DFT results

HSE06 at r2SCAN's lattice gives O on C's site next to Sn on C's site in C in Fd-3m (charge +1, Cs symmetry) an average O–C bond length over 2 bonds to the defect O of 1.443 angstrom.